## orthorhombic strontium stannate [#62], $\mathrm{Ca_{Sr}}$ defect, 1 of 8 replaced
PBEsol results
theoretical maximum bandgap in the neighbourhood of the Fermi energy: 2.074 eV
theoretical energy separation between the highest filled and lowest empty states: 2.074 eV
expt.: SrSnO3 (Pnma): optical gap = 3.88 eV (298 K, direct allowed, undoped sample, UV-visible absorption)

## ordered Ga$_{0.5}$Al$_{0.5}$N(100) slab [#29], t$_{film}$ = 10.9 Å
r²SCAN results
surface formation energy: 2.15 J m⁻²

## CoCuInBi [#26]
PBEsol results
bulk modulus: 91 GPa

## Sr$_{2}$TiO$_{3}$F$_{2}$(100) slab [#129], t$_{film}$ = 5.6 Å
HSE06 results
surface formation energy: 0.74 J m⁻²